HSE06+BSE run on CSe₂ (R3̄c, #167), at a pressure of 1 GPa finished: median energy of optical excitations = 5.934 eV
PET-MAD-S 1.6 (machine-learned potential) run on Al₃Hf₂Zn₃ (Pmmm, #47) finished: compression modulus = 99 GPa